We ran rev-vdW-DF2 on [CH3][N]1[SiH]2[N]([CH3])[C]12[CH3] adsorbed on Ir(111) (remark: a pose with a barely broken bond is lower; some starts fell apart, so it may be short-lived) and found that its internal Si-H bond length of the adsorbate is 1.49 Å, its internal Si-C bond length of the adsorbate is 2.33 Å and its internal C-C bond length of the adsorbate is 1.52 Å.